Calculated properties

Y$_{3}$Pd$_{2}$Hg$_{4}$ (space group C2/m, #12) / PBEsol / formation energy per atom -0.6 eV per atom
Mg$_{3}$ZnS$_{4}$ (space group P$\bar{4}$3m, #215) / r2SCAN / computed energy band gap 3.6 eV